We ran PET-OMat-S (machine-learned potential) on Rb2UBr6 (Fm-3m) (+4.5% biaxial strain in the (001) plane) and found that its volume is 41.0 Å3/atom. When Mg₂N₂S (C2/m, No. 12) is calculated with GGA-PBEsol, the enthalpy of formation is -0.67 eV per atom. We ran PET-OMat-S (machine-learned potential) on Co₅MoNbW (Amm2, No. 38) (remark: without LO-TO splitting) and found that its highest-frequency Γ mode without LO–TO splitting is 271 1/cm. When Nb7Co6 (R-3m) (+1% uniaxial strain along [1-100]) is calculated with GGA-PBEsol, the near-Fermi-level density of states (DOS, window half-width ≈ 0.4 eV) is 1.072 states/eV per atom, the total energy per atom referenced to zero strain is 1.113 meV per atom and the axial stress under uniaxial loading (tensile positive) is 3.057 GPa. When InO₆SbSc₂ (R3, No. 146) is calculated with r²SCAN, the second-order elastic constant C13 is 86.07 GPa, the second-order elastic constant C33 is 166.9 GPa, the second-order elastic constant C44 is 62.15 GPa, the ν (Hill average) is 0.310, the aggregate compressional wave velocity VP is 6.302 km s⁻¹ and the transverse sound velocity vt of the polycrystalline aggregate is 3.307 km s⁻¹. When Cd₂LaRh (Cmcm, No. 63) is calculated with PBEsol+DMFT, the maximum dynamically screened moment of a d shell in the paramagnetic state is 0.038 Bohr magnetons, the largest equal-time local magnetic moment of any d shell is 1.091 Bohr magnetons and the quasiparticle mass enhancement 1/Z is 1.035. When CGaMo₂ MAX phase (+4.5% shear, axes [1-100] and [11-20]) is calculated with r²SCAN, the near-Fermi-level density of states (DOS, window half-width ≈ 0.2 eV) is 0.545 states/eV per atom, the total energy per atom referenced to zero strain is 8.569 meV per atom and the shear stress is 4.575 GPa. When Ge₂Ni₂PdRh (P4mm, No. 99) (+1.5% [100] uniaxial strain) is calculated with LAK, the near-Fermi-level density of states (DOS, window half-width ≈ 0.2 eV) is 0.384 states/eV per atom. When Kr (krypton) (R-3m, No. 166) is calculated with r²SCAN (remark: doubtful: it includes the strain energy of another functional's geometry), the E − E_fcc is 0.82 meV per atom. We ran GGA-PBEsol on Ti3Se4 (C2/m) (at 4 GPa) and found that its near-Fermi-level density of states (DOS, window half-width ≈ 0.2 eV) is 0.752 states/eV per atom. We ran MACE-MPA-0 (machine-learned potential) on MnNi₂V (I4/mmm, No. 139) and found that its enthalpy of formation is -0.18 eV per atom. When PtSe₆SnTi (P-31m, No. 162) is calculated with r2SCAN+D3(BJ), the near-Fermi-level density of states (DOS, window half-width ≈ 0.4 eV) is 0.207 states/eV per atom and the total energy with respect to the P312-ordered phase is -45.29 meV per atom. When Zr4ZnCdC (P-1) is calculated with MACE-MPA-0 (machine-learned potential), the lowest zone-centre optic mode frequency (negative when imaginary) is 45.24 1/cm. We ran SCAN+rVV10 on gamma-TiAl (P4/mmm) (+0.5% uniaxial strain along [001]) and found that its volume is 16.0 Å3/atom. When AlF₆Ir (R-3, No. 148) is calculated with LC-ωPBE, the volume is 11.7 Å3/atom. We ran LAK on Fe₃Se₄ (triiron tetraselenide) (C2/m, No. 12) (-3% axial strain along [100] at fixed cross-section) and found that its net spin moment is 0.62 Bohr magnetons per atom. Experimentally, unstrained Fe3Se4 (ordered NiAs type, C2/m) has a saturation moment per atom of 0.0986 μB. We ran GGA-PBEsol on Ag₃Sr (P6₃/mmc, No. 194) (remark: without LO-TO splitting) and found that its highest-frequency Γ mode without LO–TO splitting is 159 1/cm. When C₆FI₂N₃O₆ (C2, No. 5) (at p = 0.5 GPa) is calculated with r2SCAN+D3(BJ) (remark: doubtful), the electron effective mass m* is 4.61 m_e. When CuIn₂Ni₂Pd (P-6m2, No. 187) is calculated with PET-OMat-S (machine-learned potential), the lowest zone-centre optic mode frequency (negative when imaginary) is -69.55 1/cm. We ran MACE-MPA-0 (machine-learned potential) on Al₅Co₂Ni₂Pt (I4mm, No. 107) and found that its volume is 12.4 Å3/atom. When HfPbRb₂Se₄ (P2/m, No. 10) is calculated with SCAN+rVV10, the hole effective mass (harmonic mean over directions) is 0.366 m_e. When CdHg₃Te₅Zn (R3m, No. 160) is calculated with MACE-MPA-0+D3(BJ) (machine-learned potential) (remark: without LO-TO splitting), the highest-frequency Γ mode without LO–TO splitting is 170 1/cm. We ran PET-OMat-S (machine-learned potential) on CoIr₃ (Pm-3m, No. 221) and found that its Hill shear modulus is 167.9 GPa, its Young's modulus (Voigt–Reuss–Hill average) is 417.6 GPa, its second-order elastic constant C11 is 432.4 GPa, its second-order elastic constant C12 is 190.4 GPa, its second-order elastic constant C44 is 209.2 GPa and its ν (Hill average) is 0.243. We ran GGA-PBEsol on InPdU (P-62m, No. 189) and found that its near-Fermi-level density of states (DOS, window half-width ≈ 0.2 eV) is 2.319 states/eV per atom, its spin polarisation near the Fermi level is 77.00 % and its maximum spin magnetic moment on a single atom is 2.028 Bohr magnetons. As measured, it has an ordered moment of 1.5 μB (ZrNiAl type, single crystal, for U, square-up +-++- structure below 8.5 K, neutron diffraction).